Task: estimate the r2SCAN+SOC result for p-type carriers in Nd(OH)₂Cl (neodymium hydroxychloride) (P2₁/m).
Answer: Seebeck coefficient (1e+18 cm⁻³ doping, 900 K) 786 uV/K, Seebeck coefficient (1e+19 cm⁻³ doping, 900 K) 588 uV/K, Seebeck coefficient (1e+20 cm⁻³ doping, 900 K) 392 uV/K and Seebeck coefficient (1e+21 cm⁻³ doping, 900 K) 208 uV/K